Simulation summary

Calculations on tetragonal lutetium nickel borocarbide (LuNi₂B₂C) (space group I4/mmm, No. 139) with vdW-DF2 yield an energy of formation of -0.43 eV/atom.